{"formula": "FeAlO₃", "sg": "R32, rhombohedral", "case": "at 2 GPa", "xc": "PBEsol", "cell parameter a [Å]": 4.871, "lattice parameter c [Å]": 13.27, "crystal density [g cm⁻³]": 4.782, "mean nearest-neighbour (NN) spacing [Å]": 1.878, "shortest center-to-vertex distance in the O coordination polyhedron [Å]": 1.849, "distance from oxygen to the furthest atom in its first coordination sphere [Å]": 1.995}
{"formula": "SnSb₂Te₄", "case": "freestanding sheet", "xc": "r2SCAN", "cell parameter a [Å]": 4.345, "mean nearest-neighbour (NN) spacing [Å]": 3.066, "vertical distance between the top and bottom atoms [Å]": 11.09, "shortest center-to-vertex distance in the Sb coordination polyhedron [Å]": 3.004, "distance from antimony to the furthest atom in its first coordination sphere [Å]": 3.202}
{"formula": "ordered ZnSn₀.₅Ge₀.₅O₃", "sg": "R3, rhombohedral", "case": "(0001) plane strained biaxially by -1.2%", "xc": "LDA", "cell parameter a [Å]": 5.040, "lattice parameter c [Å]": 13.78, "crystal density [g cm⁻³]": 6.869, "mean nearest-neighbour (NN) spacing [Å]": 1.923, "shortest center-to-vertex distance in the Ge coordination polyhedron [Å]": 1.867, "distance from germanium to the furthest atom in its first coordination sphere [Å]": 1.943}
{"formula": "CuSbCl₂I₂", "sg": "P3m1, trigonal", "case": "at 3 GPa", "xc": "PBE+D3(BJ)", "cell parameter a [Å]": 4.005, "crystal density [g cm⁻³]": 5.551, "mean nearest-neighbour (NN) spacing [Å]": 2.758, "ΔV/V_0 [%]": -8.625}
{"formula": "CrGa₂B₂", "sg": "Imm2, orthorhombic", "xc": "PBE", "cell parameter a [Å]": 3.161, "unit-cell edge length b [Å]": 6.962, "lattice parameter c [Å]": 5.397, "crystal density [g cm⁻³]": 5.958, "mean nearest-neighbour (NN) spacing [Å]": 1.973}
{"formula": "ordered Sn₀.₂₅Ge₀.₃₇₅Si₀.₃₇₅", "sg": "Pm, monoclinic", "xc": "r2SCAN", "cell parameter a [Å]": 7.112, "unit-cell edge length b [Å]": 4.106, "lattice parameter c [Å]": 7.134, "crystal density [g cm⁻³]": 4.559, "mean nearest-neighbour (NN) spacing [Å]": 2.449, "β angle of the conventional unit cell [deg]": 109.3}
{"formula": "LaLuAl2O6", "sg": "P4/mmm", "xc": "PBE", "cell parameter a [Å]": 3.745, "lattice parameter c [Å]": 7.487, "crystal density [g cm⁻³]": 7.334, "mean nearest-neighbour (NN) spacing [Å]": 2.012}
{"formula": "LuGaO3", "sg": "P63/mmc", "case": "-2.4% biaxial strain in the (11-20) plane", "xc": "PBE", "cell parameter a [Å]": 3.419, "lattice parameter c [Å]": 11.44, "crystal density [g cm⁻³]": 8.197, "mean nearest-neighbour (NN) spacing [Å]": 1.974, "shortest center-to-vertex distance in the Lu coordination polyhedron [Å]": 2.196, "distance from lutetium to the furthest atom in its first coordination sphere [Å]": 2.230, "experiment": "unstrained LuGaO3 (phase not stated): density 8.8 g/cm³"}
{"formula": "TaWS₂Se₂", "sg": "P3m1, trigonal", "case": "(0001) plane strained biaxially by -1.5%", "xc": "PBE+D3(BJ)", "cell parameter a [Å]": 3.240, "lattice parameter c [Å]": 12.40, "crystal density [g cm⁻³]": 8.640, "mean nearest-neighbour (NN) spacing [Å]": 2.470, "shortest center-to-vertex distance in the S coordination polyhedron [Å]": 2.415, "distance from sulfur to the furthest atom in its first coordination sphere [Å]": 2.441}
{"formula": "ordered Mg₀.₅Zn₀.₅O", "sg": "Pmn2₁, orthorhombic", "xc": "PBE", "cell parameter a [Å]": 3.300, "unit-cell edge length b [Å]": 5.669, "lattice parameter c [Å]": 5.241, "crystal density [g cm⁻³]": 4.122, "mean nearest-neighbour (NN) spacing [Å]": 1.990}
{"formula": "GaSBr", "sg": "Pmmn, orthorhombic", "case": "uniaxial [010] strain of -2.4%", "xc": "PBE+D3(BJ)", "cell parameter a [Å]": 3.555, "unit-cell edge length b [Å]": 4.931, "lattice parameter c [Å]": 7.820, "crystal density [g cm⁻³]": 4.401, "mean nearest-neighbour (NN) spacing [Å]": 2.469, "shortest center-to-vertex distance in the S coordination polyhedron [Å]": 2.425}
{"formula": "V₂GeO", "sg": "Cmmm, orthorhombic", "case": "at 12 GPa", "xc": "PBEsol", "cell parameter a [Å]": 4.845, "unit-cell edge length b [Å]": 7.294, "lattice parameter c [Å]": 2.567, "crystal density [g cm⁻³]": 6.976, "mean nearest-neighbour (NN) spacing [Å]": 2.079, "shortest center-to-vertex distance in the Ge coordination polyhedron [Å]": 2.422}
{"formula": "Hf₅ZrN₆", "sg": "C2/m, monoclinic", "case": "(001) plane strained biaxially by -3%", "xc": "PBEsol", "cell parameter a [Å]": 5.347, "unit-cell edge length b [Å]": 9.267, "lattice parameter c [Å]": 5.626, "crystal density [g cm⁻³]": 13.40, "mean nearest-neighbour (NN) spacing [Å]": 2.207, "shortest center-to-vertex distance in the Zr coordination polyhedron [Å]": 2.257}
{"formula": "NbWS₄", "sg": "Cm, monoclinic", "xc": "PBE+D3(BJ)", "cell parameter a [Å]": 11.92, "unit-cell edge length b [Å]": 3.230, "lattice parameter c [Å]": 5.609, "crystal density [g cm⁻³]": 6.309, "mean nearest-neighbour (NN) spacing [Å]": 2.417, "β angle of the conventional unit cell [deg]": 99.15}
{"formula": "ordered In₀.₇₅Ga₀.₂₅Te₀.₅Se₀.₅", "sg": "P3m1, trigonal", "case": "uniaxial [1-100] strain of +2%", "xc": "r2SCAN+D3(BJ)", "cell parameter a [Å]": 4.164, "lattice parameter c [Å]": 34.20, "crystal density [g cm⁻³]": 5.417, "mean nearest-neighbour (NN) spacing [Å]": 2.680, "shortest center-to-vertex distance in the In coordination polyhedron [Å]": 2.605, "distance from indium to the furthest atom in its first coordination sphere [Å]": 2.811}
{"formula": "ordered CsNiCl₁.₅I₁.₅", "sg": "Cm, monoclinic", "case": "uniaxial [001] strain of +0.5%", "xc": "PBE", "cell parameter a [Å]": 13.64, "unit-cell edge length b [Å]": 8.016, "lattice parameter c [Å]": 6.445, "crystal density [g cm⁻³]": 4.116, "mean nearest-neighbour (NN) spacing [Å]": 2.776, "shortest center-to-vertex distance in the I coordination polyhedron [Å]": 2.754}